{"compound": "Ir", "space_group": "Fm-3m", "system": "H-O pair (interstitial H and O off-centre on a vacant Ir site), 108-site supercell", "method": "PBEsol on rescaled r2SCAN geometries", "remark": "not checked against measurements; may include binding to the vacancy beside O", "binding energy Eb in the most energetically favorable arrangement identified (positive values indicate attraction) [eV]": 0.918}